First-principles data

At the vdW-DF2 level, a tantalum dopant on a strontium site in SrGa2 in P6/mmm, hexagonal (substitution level 1/8) (remark: doubtful: it includes the strain energy of another functional's geometry) shows a substitution energy E_sub of 5.4 eV. At the PET-OMat-S+D3(BJ) (machine-learned potential) level, a silicon dopant on an aluminum site in ordered Al0.25Ga0.75P in P-43m, cubic (substitution level 1/4) shows a substitution energy E_sub of 0.9 eV. At the PBEsol level, V substituting for W in WMoGe2Si2 in P4mm (1 in 4) (remark: doubtful: it includes the strain energy of another functional's geometry) shows a substitution energy E_sub of -0.5 eV. At the PBEsol level, Sb substituting for Si (site 2 of 2) in HfSnSi2O8 in I-4m2 (1 in 6) (remark: doubtful) shows a substitution energy E_sub of 7.7 eV. According to LDA, a carbon dopant on a nitrogen site (site 8 of 8) in GeSn2N4 in Pm, monoclinic (substitution level 1/16) (remark: doubtful: it includes the strain energy of another functional's geometry) has a substitution energy E_sub of 3.9 eV. According to MACE-MPA-0 (machine-learned potential), a chlorine dopant on an oxygen site in rock salt SrO in Fm-3m, cubic (substitution level 1/16) has a substitution energy E_sub of 2.0 eV. At the PET-OMat-S (machine-learned potential) level, a manganese dopant on a nickel site in NiCu2 in Fm-3m, cubic (substitution level 1/8) shows a substitution energy E_sub of 0.3 eV. According to PET-OMat-S (machine-learned potential), P substituting for S in PaSO in F-43m (1 in 8) has a substitution energy E_sub of 1.2 eV. At the r²SCAN+rVV10 level, O substituting for N (site 4 of 4) in HfTi2N3 in P2/m (1 in 12) shows a substitution energy E_sub of -1.4 eV. According to PET-OMAD-S (machine-learned potential), a mercury dopant on a gallium site (next to 6 Ga, 2 Hf and 4 Ti) in ordered Hf0.5Ti0.5Ga2 in I-4m2, tetragonal (substitution level 1/16) has a substitution energy E_sub of 0.8 eV. At the r2SCAN level, a tin dopant on an indium site in LaCu2InO4 in P-1, triclinic (substitution level 1/4) shows a substitution energy E_sub of 1.2 eV. According to PBEsol, an aluminum dopant on a cadmium site in CdB4Sn in Pmmm, orthorhombic (substitution level 1/4) has a substitution energy E_sub of -0.8 eV. According to r2SCAN, a chlorine dopant on an oxygen site in CsOs2O6 in I4_1/amd, tetragonal (substitution level 1/24) has a substitution energy E_sub of 1.0 eV. According to PBEsol, an yttrium dopant on a calcium site in anhydrite (CaSO4) in Cmcm, orthorhombic (substitution level 1/8) has a substitution energy E_sub of 2.5 eV. According to r²SCAN+D4, a gold dopant on a zinc site in NaZnSb in P4/nmm, tetragonal (substitution level 1/8) (remark: doubtful: it includes the strain energy of another functional's geometry) has a substitution energy E_sub of 0.2 eV. According to MACE-MPA-0 (machine-learned potential), a sulfur dopant on a nitrogen site in Ti2InN MAX phase (substitution level 1/8) has a substitution energy E_sub of 2.1 eV. At the MACE-MPA-0 (machine-learned potential) level, a zinc dopant on a nickel site (site 2 of 2) in CoNi3Si8 in Pmmm, orthorhombic (substitution level 1/6) shows a substitution energy E_sub of 3.1 eV. According to MS2, a sulfur dopant on a fluorine site in Ca3PbF8 in Pm-3m, cubic (substitution level 1/16) (remark: doubtful: it includes the strain energy of another functional's geometry) has a substitution energy E_sub of 6.1 eV. At the PET-OMAD-S (machine-learned potential) level, an aluminum dopant on a lead site in L12 Pt3Pb (substitution level 1/8) shows a substitution energy E_sub of -2.3 eV. According to PBEsol, a tungsten dopant on a tantalum site in ScTaO4 in I4_1md, tetragonal (substitution level 1/6) has a substitution energy E_sub of 3.5 eV. According to PBE, a zirconium dopant on a titanium site in MgB2TiO6 in R-3, rhombohedral (substitution level 1/4) has a substitution energy E_sub of -1.1 eV. At the LDA level, a niobium dopant on a tin site (site 3 of 3) in Sn3PtSe8 in P2/m, monoclinic (substitution level 1/6) (remark: doubtful: it includes the strain energy of another functional's geometry) shows a substitution energy E_sub of -1.2 eV. At the LDA level, P substituting for S (next to 2 Zr) in CaZrS3 in Pnma (1 in 24) (remark: doubtful: it includes the strain energy of another functional's geometry) shows a substitution energy E_sub of 2.6 eV. According to LDA, Ge substituting for Ga (site 1 of 4) in GaAlP2 in P1 (1 in 8) has a substitution energy E_sub of 1.5 eV. At the PBE level, Zn substituting for Al (site 1 of 3) in InAlN2 in Cm (1 in 9) shows a substitution energy E_sub of 4.0 eV. According to r2SCAN, a zirconium dopant on a tantalum site (next to 7 Ge and 3 Si) in Ta3Ge5Si in C2, monoclinic (substitution level 1/9) has a substitution energy E_sub of -0.9 eV. At the PBEsol level, Te substituting for Se (site 1 of 3) in Al2Se3 in Cc (1 in 18) shows a substitution energy E_sub of 0.9 eV. According to PET-MAD-S 1.6 (machine-learned potential), a magnesium dopant on a gallium site in In2GaSb2As in Cm, monoclinic (substitution level 1/6) has a substitution energy E_sub of 0.0 eV. At the PBEsol level, a silicon dopant on a nitrogen site (site 2 of 3) in YSc4N5 in R-3m, rhombohedral (substitution level 1/15) (remark: doubtful: it includes the strain energy of another functional's geometry) shows a substitution energy E_sub of 6.2 eV. At the LDA level, an antimony dopant on a tin site in ordered Sn0.5Ge0.5O2 in Cmmm, orthorhombic (substitution level 1/4) (remark: doubtful: it includes the strain energy of another functional's geometry) shows a substitution energy E_sub of 2.3 eV. At the PBEsol level, a tin dopant on an aluminum site (4-fold site) in Al2CS in P3m1, trigonal (substitution level 1/18) shows a substitution energy E_sub of 3.3 eV. At the r²SCAN+rVV10 level, a niobium dopant on a tungsten site (next to 6 S) in WSSe in P-6m2, hexagonal (substitution level 1/8) (remark: doubtful: it includes the strain energy of another functional's geometry) shows a substitution energy E_sub of -1.1 eV.